Simulation summary

At the revM06 level, monoclinic Al₃Ga₂P₃Sb₂ (space group #8) shows a calculated widest gap near the Fermi level of 2.528 eV and a calculated gap between filled and empty levels of 2.528 eV.
At the LDA level, the (100) surface of LaRhAsO (space group P4/nmm) (6.1 Å film) shows a work function of 3.87 eV.
At the PBEsol level, α-calcium fluoride shows a Poisson's ratio (Hill average) of 0.292, a longitudinal speed of sound in a polycrystal of 6.645 km/s, a transverse speed of sound in a polycrystal of 3.601 km/s and an elastic Debye temperature of 504.8 K. Experimentally, it has a Poisson's ratio of 0.29 (fluorite, isotropic polycrystal average), a longitudinal speed of sound of 6.68 km/s (fluorite, isotropic polycrystal average), a transverse speed of sound of 3.62 km/s (fluorite, isotropic polycrystalline average) and a Debye temperature of 474 K (fluorite, calorimetric).
At the PBEsol level, monoclinic Ag₃Au₈ (space group #12) shows an energy of formation of -0.04 eV per atom.
At the r²SCAN+rVV10 level, substitutional Au on the Rh site (Au_Rh) (next to 4 Rh, 8 Ti and 2 V) in monoclinic Rh₅VTi₆ (space group #12) (site fraction 1/15) shows a substitution energy of 1.48 eV.
According to HSE06, the (110) surface plane of tetragonal Al₂Co₃Si (space group #123) (5.9 Å thick) has a net moment of 0.60 μB per atom.
At the HSE06+D3(BJ) level, a sheet of HgVO3 (space group P-1) (1 layer) shows a mean electron mass of 1.18 electron masses.
According to MACE-MPA-0+D3(BJ) (machine-learned potential), a neutral Se interstitial (Seᵢ) in monoclinic Zn₃Cd₃TeS₃Se₂ (space group #8) (36-atom host supercell, chemical potentials taken from the elemental phases) has a defect formation energy of 1.47 eV.
According to r²SCAN+SOC, a neutral Cu vacancy defect (v_Cu) in tetragonal CuIr₄Y₂P₃ (space group #115) (40-atom host supercell, chemical potentials taken from the elemental phases) (remark: doubtful: it includes the strain energy of another functional's geometry) has a defect formation energy of -0.47 eV.
At the r2SCAN level, the (10-11) surface of Hf6Zn7 (space group R-3m) (4.4 Å film) shows a surface energy of 1.90 J/m².
According to MACE-MPA-0 (machine-learned potential), monoclinic Sc₆N₅ (space group #12) (remark: without LO-TO splitting) has a top optical phonon of 562 cm⁻¹.
According to HSE06, hexagonal Nb₃TaC₂N₂ (space group #187) has a density of states within about 0.2 eV of the Fermi level of 0.337 states/eV per atom.
According to r²SCAN+rVV10, triclinic FeGe₃ (space group #2) (remark: doubtful: it includes the strain energy of another functional's geometry) has an energy of formation of 0.22 eV per atom.
At the v2-sregTM level, tetragonal NiPt₃Ca₂Ge₄ (space group #115) shows a density of states within about 0.4 eV of the Fermi level of 0.499 states/eV per atom.
According to r2SCAN, orthorhombic Ga₂CaSr (space group #38) has a density of states within about 0.2 eV of the Fermi level of 0.460 states/eV per atom and a mean Fermi velocity of 5.327 10⁵ m/s.
According to r²SCAN+rVV10, a neutral Cr vacancy defect (v_Cr) (8-fold site) in tetragonal Al₄Cr₃ (space group #139) (supercell of 35 atoms, under chromium-rich conditions) (remark: doubtful: it includes the strain energy of another functional's geometry) has a defect formation energy of 1.38 eV.
At the r²SCAN+D3(BJ)-ATM level, a neutral Se vacancy (next to 1 Ac, 2 Bi and 3 Na) in Na2AcBiSe4 (space group P2/m) (32-atom cell, from the pure elements) shows a defect formation energy of 2.88 eV.
According to PBEsol, tetragonal Al₃AgNi₂ (space group #123) has a density of states within about 0.2 eV of the Fermi level of 0.318 states/eV per atom.
At the GAM level, substitutional Si on the As site (Si_As) (next to 1 Al and 3 In) in monoclinic Al₃In₂As₂Sb₃ (space group #8) (site fraction 1/6) (remark: doubtful: it includes the strain energy of another functional's geometry) shows a substitution energy of 1.39 eV.
At the r2SCAN level, a neutral Hf vacancy in Cr4Hf2Ge5 (space group Ibam) (44-atom cell, from the pure elements) (remark: doubtful) shows a defect formation energy of -0.79 eV.
At the PBEsol level, NaSO2Br (space group P21/m) shows a lattice constant a of 5.505 Å, a lattice constant b of 5.678 Å, a lattice constant c of 6.844 Å, a density of 2.659 g/cm³, a mean distance to the nearest neighbour of 1.897 Å and a β of the conventional cell of 102.9 °.
According to r2SCAN, substitutional Na on the Ca site (Na_Ca) in tetragonal CuCaBN (space group #129) (site fraction 1/8) has a lattice constant a of 3.513 Å, a lattice constant c of 7.908 Å, a mean distance from the doped site to its 5 nearest neighbours of 2.509 Å and a change in volume per atom of 0.045 %.
According to PBEsol, a neutral Na vacancy (4-fold site) in Na2MgAlF7 (space group Imma) (44-atom cell) has a net spin moment of the cell of 1 μB and a largest spin moment on one atom of 0.087 μB.
At the HSE06 level, a neutral Ga-on-As antisite defect (Ga_As) in monoclinic Ga₄P₂AsSb (space group #6) (32 atoms per supercell) shows a calculated gap between filled and empty levels of 0.000 eV.